Simulation summary

When a germanium vacancy near the interface of HfO₂/SiO₂ on Si₀.₇₅Ge₀.₂₅(001) coherently strained to Si (1.7 Å into Si₀.₇₅Ge₀.₂₅ from interface 4, lower (001) face of Si₀.₇₅Ge₀.₂₅ against SiO₂, site bonded to 4 Si) is calculated with DFT-HSE06 (remark: one site in one model; the defect moves or rebonds away from this site), the integrated spin density in charge state 0 is 0.00 μB and the shortest distance between Si atoms on opposite sides of the vacancy, charge state 0 is 2.37 angstrom. When an O vacancy with 2 La in place of 2 Hf beside it near the interface of amorphous HfO2 on monolayer MoS2 (1.1 Å into the amorphous HfO2 from interface 1) is calculated with HSE06+D3(BJ) (remark: one site in one model), the integrated spin density in charge state 0 is 0.00 μB. When As at the Ga site near the In₀.₅Ga₀.₅As(110) interface with Al₂O₃ on top (9.1 Å into In₀.₅Ga₀.₅As from interface 2, lower (110) face of In₀.₅Ga₀.₅As against Al₂O₃, site bonded to 4 As) is calculated with DFT-HSE06 (remark: one site in one model), the integrated spin density in charge state +1 is 1 μB, the shortest bond length of the As atom, to As, charge state +1 is 2.516 angstrom, the IAO charge of the As atom, charge state +1 is 0.25 e and the largest local magnetic moment by Hirshfeld analysis, on As, charge state +1 is 0.18 μB. We ran DFT-HSE06 on a regular Ge-Si bond near the interface of SiO₂ on Ge(001) (distance to interface 2 = 0.2 Å, in a-SiO₂, nearest neighbors 2 × Ge, 1 × O, 1 × Si) (remark: one site in one model; the defect moves or rebonds away from this site) and found that its integrated spin density in charge state +1 is 1 μB, its shortest distance across the site, Ge-Si (charge state +1) is 4.33 Å and its largest local magnetic moment by Hirshfeld analysis, on Ge, charge state +1 is 0.37 μB. When hydrogen interstitial close to the amorphous ZrO₂/amorphous Al₂O₃ interface (within amorphous ZrO₂, 1.6 Å off interface 2, attached to 1 O in charge state q = +1, to 2 Zr in charge state q = -1) is calculated with DFT-HSE06 (remark: one site in one model; the H stays a proton, with its electrons on the stack's own atoms), the integrated spin density in charge state 0 is 1 μB, the shortest bond distance from the H atom, to a neighbouring O, charge state 0 is 0.982 angstrom, the IAO charge of the H atom, charge state 0 is 0.36 e and the largest local magnetic moment by Hirshfeld analysis, on Zr, charge state 0 is 0.38 μB. When an O vacancy with added H and F near the a-SiO₂/a-InGaZnO₄ interface (6.4 Å into the a-InGaZnO₄ from interface 1) is calculated with DFT-HSE06 (remark: one site in one model), the integrated spin density in charge state +2 is 0.00 μB. When N on Si's site near the interface of pseudomorphic Si0.75Ge0.25 on Si(001) (depth 3.7 Å in Si (interface 1), site coordinated by 4 Si) is calculated with DFT-HSE06 (remark: one site in one model), the integrated spin density in charge state +1 is 0.00 μB, the shortest bond distance from the N atom, to a neighbouring Si, charge state +1 is 2.012 angstrom and the IAO charge of the N atom, charge state +1 is -0.79 e. When nitrogen interstitial close to the amorphous Al₂O₃/amorphous InGa₃Zn₂O₈ interface (0.7 Å into the amorphous InGa3Zn2O8 from interface 2, bonded to 1 In + 2 O at charge +3, bonded to 1 Ga + 1 O + 2 Zn at charge -1) is calculated with DFT-HSE06 (remark: one site in one model), the integrated spin density in charge state -1 is 0.00 μB, the shortest bond distance from the N atom, to a neighbouring O, charge state -1 is 1.496 angstrom and the IAO charge of the N atom, charge state -1 is -0.89 e. When one Br atom on free-standing 1H-MoS₂ monolayer containing one O_S substitution in the upper S sublayer (at the maximum of the minimum-energy path through the sheet) is calculated with r2SCAN+rVV10 (remark: bonds of the sheet break open; new bonds form within the sheet), the total magnetic moment μ_tot (spin contribution) is 1 μB, the maximum magnitude of an atomic moment opposed to the main moment, PAW-sphere integrated is 0.47 μB and the largest site-projected magnetic moment, absolute value within its PAW sphere is 0.48 μB. When an O dangling bond (backed by one Ge) with added H near the interface of GeO2 on Ge(110) (1.6 Å into the a-GeO₂ from interface 1) is calculated with DFT-HSE06 (remark: one site in one model), the integrated spin density in charge state 0 is 0.00 μB. We ran DFT-HSE06 on V_In near the In₀.₅Ga₀.₅As/InP(001) interface, with the In₀.₅Ga₀.₅As pseudomorphic (interface 1, 8.1 Å into In₀.₅Ga₀.₅As, 4×As coordination) (remark: one site in one model; the defect moves or rebonds away from this site) and found that its integrated spin density in charge state +1 is 0.00 μB and its shortest distance between As atoms on opposite sides of the vacancy, charge state +1 is 2.47 angstrom. When free-standing graphene with a four-atom hole (one C and its three neighbours) (supercell of the sheet containing 68 atoms) is calculated with HSE06-D3(BJ) on r2SCAN+rVV10 geometries (remark: the spin state depends on the k-mesh), the total magnetic moment μ_tot (spin contribution) is 1 μB. When oxygen vacancy near the a-La₂O₃/a-SiO₂ interface (distance to interface 2 = 1.5 Å, in a-SiO₂, nearest neighbors 1 × La, 2 × Si) is calculated with DFT-HSE06 (remark: one site in one model), the integrated spin density in charge state +1 is 1 μB, the shortest Si–La separation across the vacancy, charge state +1 is 3.31 angstrom and the largest local magnetic moment by Hirshfeld analysis, on Si, charge state +1 is 0.59 μB. We ran DFT-HSE06 on a •N≡Si2Ga dangling bond with an added F, near the interface of Si₃N₄ on polar-face Al₀.₂₅Ga₀.₇₅N (1.1 Å into amorphous Si₃N₄ from interface 1 (metal-polar Al₀.₂₅Ga₀.₇₅N(0001)/Si₃N₄)) (remark: one site in one model) and found that its integrated spin density in charge state 0 is 0.00 μB, its shortest bond distance from the F atom, to a neighbouring N, charge state 0 is 1.443 angstrom and its IAO charge of the F atom, charge state 0 is -0.22 e. When substitutional Ge on an Ga site with added H near the amorphous HfO₂/amorphous InGaZnO₄ interface (2.9 Å into the a-InGaZnO₄ from interface 1) is calculated with DFT-HSE06 (remark: one site in one model), the integrated spin density in charge state +2 is 0.00 μB. When near-interface Al vacancy in Al₂O₃/Al₀.₂₅Ga₀.₇₅N(0001) (depth 4.1 Å in Al₀.₂₅Ga₀.₇₅N, interface 2 = N-polar (0001̄) Al₀.₂₅Ga₀.₇₅N meeting Al₂O₃, 4 N nearest neighbours) is calculated with DFT-HSE06 (remark: one site in one model), the integrated spin density in charge state -1 is 2 μB, the shortest distance between N atoms on opposite sides of the vacancy, charge state -1 is 3.48 angstrom and the largest local magnetic moment by Hirshfeld analysis, on N, charge state -1 is 0.76 μB. We ran DFT-HSE06 on Si substituting for Al near the a-Al₂O₃/a-SiO₂ interface (4.9 Å from interface 2 in a-Al₂O₃, coordinated by 5 O) (remark: one site in one model) and found that its integrated spin density in charge state -1 is 0.00 μB, its shortest bond distance from the Si atom, to a neighbouring O, charge state -1 is 1.768 angstrom and its IAO charge of the Si atom, charge state -1 is 0.97 e. We ran DFT-r2SCAN on one excess Bi atom in hydrogenated a-SiCN at 39 at.% H (charge q = 0, average of all cells) (remark: the glass is a bond-switching model; charge or spin leaves the guest in some cells; an electronic state is unsure) and found that its transition-state total magnetic moment for migration is 2 μB. When Cr adatom defect on a suspended 1T-PtSe₂ monolayer is calculated with DFT-HSE06 (remark: the same atoms are lower as another defect; such sites, shapes and spins missed their lab check), the total magnetic moment (spin only) in charge state +1 is 5 μB, the nearest-neighbour Cr–Se distance in charge state +1 is 2.63 angstrom, the Δz of Cr above the outermost atomic plane (q = +1) is 1.57 angstrom, the Bader net charge on chromium in charge state +1 is 0.83 e, the total magnetic moment (spin only) in charge state 0 is 4 μB and the nearest-neighbour Cr–Se distance in charge state 0 is 2.42 angstrom. We ran DFT-HSE06 on interstitial O near the interface of Hf0.5Zr0.5O2/SiO2 on Si(001) (2.8 Å into the amorphous Hf0.5Zr0.5O2 from interface 2, the first interface of SiO2 with Hf0.5Zr0.5O2, bonded to 2 Hf + 1 Zr at charge -2) (remark: one site in one model; the defect moves or rebonds away from this site) and found that its integrated spin density in charge state -2 is 0.00 μB, its shortest bond distance from the O atom, to a neighbouring Hf, charge state -2 is 1.993 angstrom and its IAO charge of the O atom, charge state -2 is -0.77 e. We ran DFT-HSE06 on Si on Hf's site near the interface of monoclinic HfO2(001) on amorphous SiO2 (d = 5.8 Å from interface 1 into the monoclinic HfO₂ layer, site with 7 O nearest neighbours) (remark: one site in one model) and found that its integrated spin density in charge state +2 is 0.00 μB, its shortest bond distance from the Si atom, to a neighbouring O, charge state +2 is 1.683 angstrom and its IAO charge of the Si atom, charge state +2 is 1.68 e. We ran HSE06-D3(BJ) on r2SCAN+rVV10 geometries on one B atom on a free-standing h-BN monolayer with a single-hexagon pore (six atoms removed), each of the 6 pore-edge atoms saturated by one H (at the point of landing) and found that its total magnetic moment μ_tot (spin contribution) is 1 μB and its calculated electronic bandgap at the Gamma point (periodic sheet, 72 atoms) is 2.78 eV. When a Si vacancy close to the interface of a Si₀.₅Ge₀.₅ epilayer pseudomorphically strained to Si(001) (depth 7.5 Å in Si (interface 1), site coordinated by 4 Si) is calculated with DFT-HSE06 (remark: one site in one model), the integrated spin density in charge state -1 is 1 μB, the shortest distance between Si atoms on opposite sides of the vacancy, charge state -1 is 2.75 angstrom and the largest local magnetic moment by Hirshfeld analysis, on Si, charge state -1 is 0.25 μB. We ran RPBE-D3(0) on r2SCAN+rVV10 geometries on one Se atom on free-standing graphene with a trivacancy (at the maximum of the minimum-energy path through the sheet) (remark: bonds of the sheet break open) and found that its total magnetic moment μ_tot (spin contribution) is 1.99 μB. When V_O+H near the SiO₂/Si₀.₇₅Ge₀.₂₅(001) interface, with the Si₀.₇₅Ge₀.₂₅ strained to Si (5.6 Å into the a-SiO₂ from interface 1) is calculated with DFT-HSE06 (remark: one site in one model), the integrated spin density in charge state +1 is 0.00 μB, the shortest bond distance from the H atom, to a neighbouring Si, charge state +1 is 1.468 angstrom and the IAO charge of the H atom, charge state +1 is -0.19 e. We ran DFT-HSE06 on free-standing monolayer phosphorene with an Sn adatom (remark: such sites, shapes and spins missed their lab check) and found that its total magnetic moment (spin only) in charge state +1 is 1 μB, its nearest-neighbour Sn–P distance in charge state +1 is 2.67 angstrom, its Δz of Sn above the outermost atomic plane (q = +1) is 1.91 angstrom, its Bader net charge on tin in charge state +1 is 0.63 e, its total magnetic moment (spin only) in charge state 0 is 0.0 μB and its nearest-neighbour Sn–P distance in charge state 0 is 2.59 angstrom. We ran DFT-HSE06 on V_Ga near the interface of pseudomorphic Al₀.₂₅Ga₀.₇₅N on GaN(0001) (3.6-Å depth in GaN relative to interface 1, (0001) (Ga-polar) GaN face adjoining Al₀.₂₅Ga₀.₇₅N, bonded to 4 N atoms) (remark: one site in one model) and found that its integrated spin density in charge state -2 is 1 μB, its shortest distance between N atoms on opposite sides of the vacancy, charge state -2 is 3.46 angstrom and its largest local magnetic moment by Hirshfeld analysis, on N, charge state -2 is 0.74 μB. We ran DFT-HSE06 on a Si vacancy with added H near the interface of HfSiO4 on Si(001) (3.1 Å into the Si from interface 1, the upper (001) face of Si against HfSiO4) (remark: one site in one model; its depth differs with its charge) and found that its integrated spin density in charge state +1 is 0.00 μB, its shortest bond distance from the H atom, to a neighbouring Si, charge state +1 is 1.490 angstrom and its IAO charge of the H atom, charge state +1 is -0.04 e. When interstitial-type H defect near the interface of an orthorhombic Hf₀.₅Zr₀.₅O₂(100) layer on non-crystalline SiO₂ (2.3 Å into orthorhombic Hf₀.₅Zr₀.₅O₂ from interface 1, bonded to 1 O in charge state +1 and to 1 Si in charge state -1) is calculated with DFT-HSE06 (remark: one site in one model; its depth differs with its charge), the integrated spin density in charge state -1 is 0.00 μB, the shortest bond distance from the H atom, to a neighbouring Si, charge state -1 is 1.479 angstrom and the IAO charge of the H atom, charge state -1 is -0.17 e. We ran DFT-HSE06 on interstitial carbon close to the interface of SiO₂ with the (11̄00) face of 4H-SiC (1.1 Å from interface 1 on the a-SiO₂ side, q = +2: 1 C + 1 O neighbours, q = -2: 1 O neighbours) (remark: one site in one model) and found that its integrated spin density in charge state +2 is 0.00 μB, its shortest bond distance from the C atom, to a neighbouring O, charge state +2 is 1.131 angstrom and its IAO charge of the C atom, charge state +2 is 0.55 e. When an extra Ag atom in hydrogenated amorphous silicon carbide (SiC:H) with 42% H (charge q = +1, average of all cells) is calculated with DFT-r2SCAN (remark: the glass is a bond-switching model), the transition-state total magnetic moment for migration is 0.0 μB, the nearest-neighbor distance of Ag at the transition state of migration is 2.05 angstrom and the distortion energy of the amorphous matrix at the saddle point for migration is 0.30 eV. When the Ga vacancy near the interface between Al₂O₃ and Ga-terminated GaAs(001) (interface 1, upper (001) surface of GaAs, cation-terminated, adjoining Al₂O₃: site 0.8 Å within GaAs, bonded to 2 As + 2 O) is calculated with DFT-HSE06 (remark: one site in one model), the integrated spin density in charge state -2 is 1 μB, the shortest distance between O atoms on opposite sides of the vacancy, charge state -2 is 2.88 angstrom and the largest local magnetic moment by Hirshfeld analysis, on As, charge state -2 is 0.62 μB.